When Gd$_{3}$Al$_{5}$SnO$_{14}$ [P321, trigonal] is calculated with PBE+U, the unit cell dimension a is 8.044 Å and the cell length c is 5.047 Å.
When LaYAl2O6 [R32] (+1% biaxial strain in the (0001) plane) is calculated with GGA-PBE, the unit cell dimension a is 5.416 Å, the cell length c is 12.94 Å, the density ρ is 5.725 g/cc, the mean nearest-neighbor separation is 2.015 Å, the shortest Y–X distance (X in the first shell) is 2.303 Å and the d$_{max}$ from Y to its first coordination shell is 2.303 Å.